brookite TiO₂ was studied in DFT-PBE, where its lattice parameter a equals 5.173 Å, its length of lattice vector b equals 9.261 Å, its c lattice constant equals 5.506 Å, its mass density equals 4.022 g cm⁻³, its mean nearest-neighbour distance equals 1.885 Å and its minimum nearest-neighbour distance equals 1.862 Å. In the lab, TiO2 (Pbca) shows a = 9.19 Å (oP24, on the paper's own axes) and a density of 4.14 g/cm³ (brookite, specific gravity of mineral).
A nanosheet of MnSb₂F₁₂ was studied in r2SCAN+rVV10, where its maximum local spin moment equals 4.255 μB.